Computed values

## InGa$_{4}$Al$_{2}$As$_{7}$ (space group R3m, no. 160), neutral V$_{\mathrm{As}}$ defect (site 3 of 7), 42-atom cell
MS-PBEl results
remark: doubtful: the moment doesn't fit the electron count, so bands are partly filled on this k-mesh
cell spin magnetic moment: 0.875 μ_B
maximum atom-resolved spin moment: 0.056 μ_B